DFT results

DFT (r2SCAN) gives the Mg-doped (11-21)[1-100] symmetric tilt grain boundary in hcp Ru (substitutional (Ru replaced), solute loading 2.39 atoms per nm²) a d_min(Mg-Ru) of 2.53 angstrom, a Bader charge qB of the Mg impurity of 1.59 e and a normal expansion relative to the clean grain boundary of 0.01 angstrom.